Computed values

- β-Ga₂Se₃: DFT (PBE) calculated density 4.76 g/cc, decomposition energy (negative if stable) -14 meV/atom, atomization energy per atom 3.21 eV per atom [measured: Ga2Se3 (phase not stated): cohesive energy 3.37 eV per atom (heats of formation)]
- BaCuF4 (space group Cmc21): r²SCAN+rVV10 calculated density 5.45 g/cc, decomposition energy (negative if stable) 0 meV/atom, atomization energy per atom 4.73 eV per atom
- PtRb₂Cl₆ (space group Fm3̄m): r²SCAN+rVV10 calculated density 4.06 g/cc, decomposition energy (negative if stable) -184 meV/atom, atomization energy per atom 3.29 eV per atom [measured: density 3.94 g/cm³ (cubic, 291 K)]
- Ni₇Ti₃B₂ (space group R3̄m): r2SCAN meta-GGA calculated density 7.16 g/cc, decomposition energy (negative if stable) 203 meV/atom, atomization energy per atom 5.31 eV per atom, Fermi-level density of states 0.73 per eV per atom
- AlPdHf (space group Pnma): r2SCAN meta-GGA calculated density 9.96 g/cc, atomization energy per atom 5.40 eV per atom, Fermi-level density of states 0.56 per eV per atom
- Cs3Tl3Cr2Te6 (space group P-62m): r2SCAN meta-GGA calculated density 4.93 g/cc, decomposition energy (negative if stable) 84 meV/atom, atomization energy per atom 2.71 eV per atom
- La4Ni2O9 (space group C222): r2SCAN meta-GGA calculated density 7.12 g/cc, decomposition energy (negative if stable) 83 meV/atom, atomization energy per atom 6.18 eV per atom
- Pb₂Rb (space group Imma): r2SCAN meta-GGA calculated density 7.25 g/cc, decomposition energy (negative if stable) 47 meV/atom, atomization energy per atom 2.38 eV per atom, Fermi-level density of states 0.50 per eV per atom
- Fr2PdBr4 (space group P4/mmm): r²SCAN+rVV10 calculated density 4.83 g/cc, decomposition energy (negative if stable) 25 meV/atom
- MnNiF₈ (space group C2/m): r²SCAN+U calculated density 3.74 g/cc, decomposition energy (negative if stable) 69 meV/atom, Fermi-level density of states 0.28 per eV per atom
- LuMn5Bi6 (space group R-3m): r2SCAN meta-GGA calculated density 9.29 g/cc, decomposition energy (negative if stable) 42 meV/atom, atomization energy per atom 3.00 eV per atom, Fermi-level density of states 0.29 per eV per atom
- CrLiPO₄ (space group P2₁/m): r²SCAN+U+rVV10 calculated density 3.54 g/cc, decomposition energy (negative if stable) 48 meV/atom
- Sn₃Pt₂IrHf₃ (space group Imm2), non-spin-polarized: DFT (PBE) calculated density 12.53 g/cc, atomization energy per atom 6.11 eV per atom, Fermi-level density of states 0.72 per eV per atom
- Zr₃SbH (space group Pm3̄m): r2SCAN meta-GGA calculated density 7.41 g/cc, decomposition energy (negative if stable) 85 meV/atom, atomization energy per atom 4.95 eV per atom, Fermi-level density of states 0.91 per eV per atom
- TaPaRb₂Se₆ (space group P6₃/mmc): r²SCAN+rVV10 calculated density 5.56 g/cc, decomposition energy (negative if stable) 38 meV/atom, atomization energy per atom 4.60 eV per atom, Fermi-level density of states 0.22 per eV per atom
- Cs2CoO3 (space group C2/m): r²SCAN+rVV10 calculated density 4.81 g/cc, atomization energy per atom 4.01 eV per atom
- ScLaAs (space group I4/mmm): r²SCAN+rVV10 calculated density 5.76 g/cc, atomization energy per atom 5.03 eV per atom
- Zr₃La₄O₁₂ (space group P1̄): DFT (PBE) calculated density 5.89 g/cc, decomposition energy (negative if stable) 31 meV/atom, atomization energy per atom 7.30 eV per atom
- Cu₂OCl₂ (space group Fddd): r2SCAN meta-GGA calculated density 4.03 g/cc, decomposition energy (negative if stable) 3 meV/atom, atomization energy per atom 3.40 eV per atom [measured: density 4080 kg/m³]
- Sn₃PO₄F₃ (space group R3): r²SCAN+rVV10 calculated density 4.63 g/cc, decomposition energy (negative if stable) -9 meV/atom, atomization energy per atom 4.75 eV per atom
- AlCo₂Na₃O₆ (space group P3̄m1): r²SCAN+U calculated density 4.59 g/cc, decomposition energy (negative if stable) 10 meV/atom
- Ca₄OCl₆ (space group P6₃mc): r²SCAN+rVV10 calculated density 2.71 g/cc, decomposition energy (negative if stable) -32 meV/atom, atomization energy per atom 4.71 eV per atom
- FeSi (space group F4̄3m), non-spin-polarized: r2SCAN meta-GGA calculated density 4.23 g/cc, atomization energy per atom 3.59 eV per atom [measured: FeSi (cubic, P213): density 6.21 g/cm³]
- Sr₂BC₃N₃ (space group Cm): r2SCAN meta-GGA calculated density 2.91 g/cc, decomposition energy (negative if stable) 468 meV/atom, atomization energy per atom 5.62 eV per atom